DFT results

Crystal & Space group & Case & Method & Remark & Result \\
\hline
inverse Heusler Mn2RuSn & F-43m & -1.5% biaxial strain in the (111) plane, other dimensions held & HISS & - & net moment 2.1 μB per atom \\
Li2Pd3Zn & P4/mmm & - & AM05 & - & energy of formation -0.4 eV per atom \\
Al2 As1 In4 P5 & P3m1 & - & DFT-r2SCAN & - & density 4.224 g/cm³; mean distance to the nearest neighbour 2.468 Å; lattice constant a 4.094 Å; lattice constant c 20.12 Å; mean distance from the P site to its 4 nearest neighbours 2.497 Å \\
calcium sulphate & Pmn2$_{1}$ & - & rMGGAC & - & calculated smallest direct gap 7.884 eV \\
Ca1 I6 In2 Mg1 & Pm & - & r²SCAN+rVV10 & - & volume 39 Å³ per atom \\
HfZr2GeC4 & P3m1 & - & DFT-PBEsol & - & elastic Debye temperature 366.0 K \\
Ga3Al2N4Sb & Cm & - & MS1 & - & density of states within about 0.2 eV of the Fermi level 0.147 states/eV per atom \\
Ag2 Ga2 S1 Se1 Te2 & C2 & biaxially strained by +1% in the (001) plane, cell otherwise fixed & GW (G0W0 from r²SCAN) & - & calculated band gap 1.4 eV \\
CsZnInCl6 & P312 & - & DFT-PBEsol & - & energy of formation -1.4 eV per atom \\
orthorhombic AgCNS & Pnnm & biaxially strained by -3% in the (001) plane, cell otherwise fixed & DFT-PBEsol & - & static permittivity 7 \\
Au1 C2 Cs1 & P4$_{2}$/mmc & - & r²SCAN+SOC & doubtful & hole mass (harmonic mean over directions) 0.761 m_e \\
F6 Mo1 Na1 Tl2 & Fm$\bar{3}$m & - & DFT-PBEsol & - & lowest optical phonon at the zone centre (negative if imaginary) -36.16 cm⁻¹ \\
C1 N3 Ti4 & R$\bar{3}$m & - & DFT-PBEsol & - & density of states within about 0.2 eV of the Fermi level 0.358 states/eV per atom \\
Ca1 Mg1 Pt2 Sr1 & Imm2 & - & PET-MAD-S 1.6 (machine-learned potential) & - & lowest optical phonon at the zone centre (negative if imaginary) 79.33 cm⁻¹ \\
B5N2P2As & I-4m2 & -3% uniaxial strain along [001] & DFT-HSE06 & - & calculated smallest direct gap 0.934 eV; energy relative to the unstrained cell 11.29 meV/atom; uniaxial stress, positive in tension -12.44 GPa \\
Au1 Cu1 Sr2 & Amm2 & - & DFT-PBEsol & - & Poisson's ratio (Hill average) 0.286; longitudinal speed of sound in a polycrystal 3.080 km/s; transverse speed of sound in a polycrystal 1.688 km/s; elastic Debye temperature 185.0 K \\